Simulation summary

formula & symmetry & system & theory & remark & result \\
\hline
rearranged form of bare monoclinic HfO2(001), then modified (O replaced by 2 F: 2.8 per nm²) & - & recoil ejection of Hf from the surface, kick along the outward normal to the Hf atom, which has 4 Hf-O and 2 Hf-F bonds to the surface and lies 1.21 Å below the highest atom, 1.06 nm² cell at 0 K & r2SCAN molecular dynamics & not checked against measurements & estimated residual outward kinetic energy of HfF2O after escape, for a recoil energy of 17.24 eV 1.25 eV; estimated residual outward kinetic energy of HfF2O after escape, for a recoil energy of 18.02 eV 2.48 eV; estimated residual outward kinetic energy of HfF2O after escape, for a recoil energy of 21.63 eV 6.67 eV; estimated residual outward kinetic energy of HfF2O after escape, for a recoil energy of 36.05 eV 20.19 eV \\
Cu at the coincidence interface of Mo(110) with N-terminated WC-type TaN(0001) & - & one solute atom per 1.05 nm², matched at 15:14 surface cells, rotated by 0.4°, TaN strained by 1.4% and -0.7% & GGA-PBEsol & not checked against measurements; an idealized interface, with no sites tried inside the TaN & energy change on moving the solute from a substitutional site in bulk Mo to the most stable segregation site -0.40 eV \\
amorphous SiO2 bearing 1.4 free OH groups per nm² & - & reaction Si(Me2amd)2* + H(Me2amd)(g) → Si(Me2amd)3* + H* (on O) (Me2amd = N,N'-dimethylacetamidinate) at a top Si atom (originally bonded to 4 O), 1.45 nm² surface cell & r2SCAN+rVV10 & not checked against measurements; a state may be metastable; another Si also takes a fifth neighbour, which the equation doesn't show; one patch of a glass that a learned potential made; the site is in a strained three-membered ring; the surface is metastable, as it has a lower form & reaction energy of the ligand's uptake 0.21 eV \\
pristine Pd(111) & - & C atom (bonded to H, 2 C and Ru; C-C 1.44 to 1.48 Å, C-Ru 2.14 Å; one of 2 alike) of intact adsorbed Ru(EtCp)2, at a coverage of 0.95/nm² & r2SCAN ΔSCF on r2SCAN+rVV10 geometries & its lab check passed, but had no case like this; partly dissociated, with a bond stretched by over 18% & C 1s core-level binding energy relative to EF (calibrated against one experimental peak) 283.91 eV \\
boundary diffusion of Zn in hcp Ru along the (10-12)[1-210] symmetric tilt boundary & - & - & GGA-PBEsol & the same calculation in r2SCAN missed its lab check & Zn–V pair migration energy along [1-210] (Ru sites) 2.26 eV; Zn–V pair migration energy along [10-1-1] (Ru sites) 2.64 eV \\
the gas-phase ligand exchange GeH2(CH3)2 + Al(CH3)3 → GeH(CH3)3 + AlH(CH3)2 & - & - & PBE0-D3(BJ)//ωB97X-D3(BJ) & not checked against measurements & enthalpy of reaction at 298 K 12.8 kJ mol⁻¹ \\
cubic gallium arsenide & F-43m & Li occupying an interstitial site at an APB on the (110) plane, after an in-plane translation from the ideal structure, charge state +1, relative to its most stable bulk site & r2SCAN (VASP) & not checked against measurements & site energy at 7.1 Å from the fault center with 4 As neighbors 0.007 eV; relative energy of the site adjacent to 4 Ga and 6 As atoms at a distance of 9.0 Å from the middle of the fault 0.129 eV \\
gallium nitride & P6_3mc & periodically ordered alloy containing 1 In_Ga per 4 Ga lattice sites, wurtzite phase, neutral P3m1 Ga3InN4 cell with complete (0001) layers of In, sheared on the (10-10) plane in the [-12-10] direction, remaining stresses relaxed to zero & r²SCAN & - & true (Cauchy) shear stress when sheared by 21% 15.0 GPa; true (Cauchy) shear stress when sheared by 24.5% 15.8 GPa; true (Cauchy) shear stress when sheared by 28% 15.8 GPa; true (Cauchy) shear stress when sheared by 29.8% 15.6 GPa; true (Cauchy) shear stress when sheared by 31.5% 15.1 GPa \\
OH adsorbed on Ir(111) precovered with 1.9 (Cp) per nm² & - & 1.61 nm² cell & rev-vdW-DF2 & this method missed its lab check on clean surfaces; the layer has a lower arrangement that the search missed; the clean surface's cell may differ in width & change in E_ads with respect to the pristine surface (positive = less strongly bound) -0.09 eV \\
isolated Ag atom adsorbed at the B-type ledge of Hf(0001) (triangular microfacet geometry) & - & - & transition-state theory on PBEsol & the same calculation in r2SCAN+rVV10 missed its lab check on barriers; the prefactor is assumed, and may be tenfold off & exchange rate per path for step descent at 25 °C 5.2 s⁻¹; exchange rate per path for step descent at 100 °C 1000 s⁻¹; exchange rate per path for step descent at 250 °C 420000 s⁻¹; exchange rate per path for step descent at 400 °C 1.2e+07 s⁻¹ \\
gas-phase oxidative addition Ru(cymene) + H2S → RuH(cymene)(SH) & - & cymene: p-cymene & ωB97X-V & - & first reactant's Hirshfeld charge on ruthenium 0.19 e \\
atomic O on Al(CH3)-precovered (5.9 nm⁻²) Al/Rh-terminated RhAl(110) & - & surface cell area 1.01 nm² & rev-vdW-DF2 & an adsorbed state may be short-lived & smallest bond length between O of the adsorbate and Al of the surface 1.75 Å; smallest bond length between O of the adsorbate and Rh of the surface 2.25 Å \\
Si30C10O55H30 supercell representing OSG (SiCOH) with 1 terminal methyl per 3 Si & - & reaction Si-CH3 + H2S → Si-SH + CH4 of one molecule with one Si-CH3 bond, single typical site: bond length 1.83 Å, Si under attack with 3 O and 1 C neighbors, departing C with 3 H and 1 Si neighbors and angles to the bond of 110°, 111° and 112° & r2SCAN+rVV10 & barely checked against measurements; the glass is a bond-switching model; probably about 0.2 eV too low, to judge by coupled cluster on molecules & barrier height ΔE‡ relative to the infinitely separated molecule and glass 2.30 eV; E_act with respect to the molecule's most favorable state next to the bond 2.72 eV \\
cubic purple plague & Fm-3m & vacancy-assisted Li migration, Al-site species + V_Al pair, chemical-potential range cut off by elemental precipitation or spontaneous vacancies, stability against other compounds not imposed & RPBE on r2SCAN geometries & the same calculation in r2SCAN missed its lab check; diffusion in real samples may be far faster & diffusion activation energy at the equilibrium vacancy concentration under Au-rich conditions 1.72 eV; diffusion activation energy at the equilibrium vacancy concentration under Al-rich conditions 2.35 eV \\
C on N's site with added H near the interface of Si3N4 on the polar faces of GaN & - & depth 3.9 Å in the GaN, Ga-polar (0001) face against Si3N4, interface 1 & r²SCAN & one site in one model; not checked against measurements & hydrogen binding energy (positive when bound, relative to the free atom) for a charge-conserving reaction at q = 0 3.21 eV; binding energy (BE) relative to gas-phase atomic H (EF − E_VBM = 0 in GaN, positive means bound) 3.21 eV; binding energy relative to an isolated H atom with the Fermi level at midgap of GaN (positive = bound) 2.53 eV; energy cost of removing the bound H as a free atom with EF at the conduction band edge of GaN 1.35 eV \\
pristine Ni(111) & - & ordered monolayer of the phosphonic acid C12H24F3O3P (R-PO(OH)2 → RPO3H* + ½ H2, R = 12,12,12-trifluorododecyl) & rev-vdW-DF2 & this kind of calculation missed its lab check & surface density that minimises the energy per adsorbed molecule (3.21, 3.85 and 4.81 compared) 3.21 molecules/nm² \\
4H-silicon carbide & P6_3mc & C antisite on the Si site neighboring a Cl substitutional on C (CSi–ClC), 4H polytype, charge 0, spin 1/2, on the hexagonal site of C and the quasi-cubic site of Si, about Cs symmetry, nucleus: Si with 3 C at 1.83 Å, 1 Cl at 2.51 Å and 2 Si at 2.64 to 2.65 Å, with the most spin & PBEsol on HSE06 geometries & - & Voronoi spin population of the atom 0.272 electrons \\
amorphous mixed oxide of indium, gallium and zinc in the atomic proportions 3:1:1 & - & O atom (bonded to 3 In; 3.08 Å from the defect) at an O vacancy (charge 0; the missing O was bonded to 1 In and 2 Ga; nearest metals In at 1.4 Å, Ga at 1.8 Å, Ga at 2.3 Å, In at 3.5 Å and In at 3.5 Å) & r²SCAN & such values missed their lab check; a learned potential made the glass; it may ionize in a larger cell & ¹⁷O QCC (C_Q) 3.75 MHz; quadrupolar asymmetry parameter ηQ 0.22 \\
wurtzite AlN & P63mc & Ca on Al's site next to Ge on Al's site, charge -1, spin 1/2, about C1 symmetry, nucleus: N with 3 Al at 1.87 to 1.89 Å and 1 Ge at 2.01 Å, 2.01 Å from the atom with the most spin & HSE & this charge is never the stable one & principal component of A(¹⁴N) with the smallest absolute value 61.1 MHz; intermediate-magnitude principal value of the ¹⁴N hyperfine tensor 61.4 MHz; principal ¹⁴N hyperfine coupling constant of largest magnitude 76.6 MHz; core polarisation term of the ¹⁴N isotropic HFCC -4.00 MHz \\
bare W(100) surface & - & one impact of a neutral 25 eV He atom, at normal incidence, lateral offsets 0.93 Å from W at the top and 1.44 Å from W 1.5 Å down from the top, surface at 0 K & r2SCAN molecular dynamics & one trajectory, not a mean & maximum depth d_max of He below the topmost host atom (negative above it) 5.47 Å; closest approach d_min of the incident particle to any W atom 1.04 Å; maximum recoil energy Er,max of W slab atoms 1.73 eV \\
reaction Ni(iPr-amd)2* → Ni(CH3CH(CH3)NC(CH2)NCH(CH3)CH3)(iPr-amd)* + H* on Ni/Si-terminated NiSi(111) precovered with 0.6 iPr-amd per nm² & - & 1.54 nm² cell, iPr-amd: N,N'-diisopropylacetamidinate & optB88-vdW//rev-vdW-DF2 & the same calculation in rev-vdW-DF2 missed its lab check on clean surfaces' barriers & saddle-point energy with respect to the gaseous reactant -1.35 eV \\
a single Sn adatom at an A step (with a square microfacet) of Zn(0001) & - & - & transition-state theory on r2SCAN+rVV10 & this method missed its lab check on barriers & hopping rate per path along the step edge, at its foot, at 25 °C 3.6e+07 s⁻¹; hopping rate per path along the step edge, at its foot, at 100 °C 3.2e+08 s⁻¹; hopping rate per path along the step edge, at its foot, at 250 °C 4e+09 s⁻¹; hopping rate per path along the step edge, at its foot, at 400 °C 1.6e+10 s⁻¹ \\
α-Al2O3 & R-3c & Mg on Al's site next to Si on Al's site, charge +1, spin 1/2, about C1 symmetry, nucleus: Si with 6 O at 1.76 to 1.89 Å, part of the defect, 5.56 Å from the atom with the most spin & DD-PBE0 on HSE06 geometries & - & Voronoi spin population of the atom 0.000 electrons \\
[Pd(C3H3O4)(H2O)3]⁺ = [Pd(C3H2O4)(H2O)2] + H2O + H⁺ (aqueous) & - & ligand, in any protonation state: malonate & ωB97M-V/SMD//B3LYP-D4 with 12 explicit outer waters & this method missed its lab check; the method's mean absolute error on like measurements is 1.6 log units & pK_a at 25 °C -0.9; standard Gibbs energy of reaction (ΔrG°) at 25 °C -5.0 kJ mol⁻¹ \\
the first intermediate in the aqueous cleavage of the Si-O bond of SiH2(GeH3)-OH (a cluster model of SiGe) by HF2⁻ & - & 3 further explicit waters, etchant at 1 mol/L, associative path; at this point: adduct & B3LYP-D4/C-PCM & - & Si–O(leaving group) distance 1.888 Å; new-bond length d(Si–F) 1.798 Å; angle subtended at the central atom by the added group and the leaving group 175 degrees \\
monoclinic zirconia & - & Pd substitutional on Zr (PdZr), total spin moment of 0 μB in the 0 charge state and 1 μB in the -1 charge state & HISS & - & configuration-coordinate difference ΔQ between the q = 0 and q = -1 equilibrium geometries 2.02 amu^½ Å; peak atomic displacement for the 0/-1 charge-state pair 0.25 Å \\
2H-MoSe2 (P63/mmc) with Re on 4.17% of the Mo sites (6.7×10²⁰ cm⁻³) & - & bulk layered crystal, periodic array of neutral dopants, at the undoped r2SCAN+rVV10 lattice, no spin-orbit coupling & TASK on r2SCAN+rVV10 geometries & not checked against measurements; the sampled k-points may miss some valleys & Fermi level relative to the conduction band minimum of the undoped host at the same electron concentration with a jellium background 0.082 eV \\
CHCN* → CH* + CN* on Co/Si-terminated CoSi2(110) & - & - & harmonic transition-state theory on optB88-vdW//rev-vdW-DF2 & the same calculation in rev-vdW-DF2 missed its lab check on barriers; the barrier may be too low, as DFT didn't follow the whole path & log10(kf/s⁻¹) at 200 °C 0.7; log10(kf/s⁻¹) at 300 °C 2.8; log10(kf/s⁻¹) at 400 °C 4.3; log10 of the reverse rate coefficient in s⁻¹ per surface site at 300 °C, for unit coverages of the reacting species 5.2 \\
pristine Co(0001) & - & O atom (in ClMoO2; bonded to Mo, and to Co of the surface) of the adsorbed product of the step MoO2Cl2 → MoO2Cl* + Cl*, at a coverage of 1.19/nm² & PBEsol ΔSCF on r2SCAN+rVV10 geometries & its lab check passed, but had no case like this; the product may have lower forms & O 1s core-level binding energy relative to EF (calibrated against one experimental peak) 530.23 eV \\
N2H4(ads) → 2 NH2(ads) on Rh(211) with 5.6 preadsorbed Cl atoms per nm² & - & surface cell area 1.07 nm² & harmonic transition-state theory on rev-vdW-DF2 & this method missed its lab check on clean surfaces' barriers & log10(kf/s⁻¹) at 200 °C 7.1; log10(kf/s⁻¹) at 300 °C 8.4; log10(kf/s⁻¹) at 400 °C 9.4; log10 of the reverse rate coefficient in s⁻¹ per surface site at 300 °C, for unit coverages of the reacting species 0.1 \\
gaseous ZnCl2 & - & name: zinc dichloride & G0W0@ωB97X-D3(BJ)//ωB97X-D3(BJ) & not checked against measurements & binding energy of occupied level 2, counted from the highest, with levels of like energy grouped 12.3 eV; binding energy of occupied level 3, counted from the highest, with levels of like energy grouped 13.1 eV; binding energy of occupied level 4, counted from the highest, with levels of like energy grouped 14.0 eV; binding energy of occupied level 5, counted from the highest, with levels of like energy grouped 18.8 eV; binding energy of occupied level 6, counted from the highest, with levels of like energy grouped 19.0 eV; binding energy of occupied level 7, counted from the highest, with levels of like energy grouped 24.8 eV \\
reactant complex of the gas-phase ligand exchange Ta((CH3)3CN)(N(CH3)2)3 + Al(CH3)3 → Ta((CH3)3CN)(N(CH3)2)2(CH3) + Al(N(CH3)2)(CH3)2 & - & singlet state & ωB97X-D3(BJ) & - & Ta–N distance (bond broken in the reaction) 2.13 Å; Ta–N Mayer BO (bond cleaved in the reaction) 0.65; Al–C distance (bond broken in the reaction) 1.99 Å; Al–C Mayer BO (bond cleaved in the reaction) 1.04; r_Ta–C (bond formed during the reaction) 3.51 Å; Mayer bond order of the Ta–C bond formed in the reaction 0.09 \\